When a random distribution of Al on the Re sublattice of AlRe$_{2}$ in I4/mmm, No. 139 (6.2 defects per 100 lattice sites, i.e. 9% of the Re sublattice) is calculated with DFT (PBEsol), the typical nearest-neighbour Al–Al separation is 2.73 Å, the typical nearest-neighbor distance from Al to Re is 2.61 Å and the typical nearest-neighbour Re–Re separation is 2.60 Å.
We ran r2SCAN+rVV10 on the reaction CoCp2 → Co(C5H5)* + C5H5* (CoCp2 = bis(cyclopentadienyl)cobalt) at a full inhibitor layer of aniline (bound by aniline → C6H6N* + ½ H2; 2.0 per nm²), less one molecule per cell, on clean Co(0001) (surface cell area 1.47 nm²) (remark: not checked against measurements; from a constrained structure, not a true saddle) and found that its energy of the transition state with respect to the separated reactants is -0.73 eV, its energy barrier with respect to the adsorbed state is 0.29 eV and its transition-state destabilization by the inhibitor (positive if raised), inhibited minus uninhibited surface at their respective best sites is 0.45 eV.